First-principles data

Within GGA-PBEsol, Al1 Ga2 O6 Sc1 [R3] (ordered R3 structure with 75% unlike-atom pairs) is found to have an a-axis lattice constant of 5.019 angstrom, a c of 13.53 angstrom, a mass density of 5.187 g cm⁻³ and a mean nearest-neighbor separation of 1.922 angstrom.
ordered Hf$_{0.5}$Zr$_{0.5}$S$_{1.5}$Se$_{0.5}$ [P3m1] ((0001) in-plane biaxial strain of +3.6%, no out-of-plane cell relaxation) was studied in MACE-MPA-0+D3(BJ) (machine-learned potential), where its min. optical phonon freq. at Γ (imag. as negative) equals 19.82 cm⁻¹.